compound; space group; case; theory; α_HSE06(248 nm) [per μm]; ion-clamped IPA dielectric constant computed on HSE06 bands
MnAl2Sb2Te; P3m1; wavelength: 248; HSE06 with independent particles; 135.14; 8.26